Computed values

Crystal, System, Theory, Remark, Result
decomposition of surface-bound N2H4 to surface-bound NH2NH and H on Mo(110) with 3.6 coadsorbed Br atoms per nm², cell cross-section 1.12 nm^2, rev-vdW-DF2, -, "d_TS(N-H), breaking bond 1.42 Å; rigid-slab imaginary frequency at the first-order saddle point, given as a positive number 1330 cm⁻¹; net Bader charge of the adsorbate at the transition state -0.36 e; ZPE correction to the forward barrier -0.23 eV"
reaction 2 NH* → NH2* + N* on N-terminated ε-TaN(10-11), -, rev-vdW-DF2, a much lower path may exist, "d_TS(N-H), breaking bond 1.37 Å; N-H bond length in the transition state (forming bond) 1.20 Å; rigid-slab imaginary frequency at the first-order saddle point, given as a positive number 1072 cm⁻¹; net Bader charge of the adsorbate at the transition state -1.86 e; ZPE correction to the forward barrier -0.08 eV"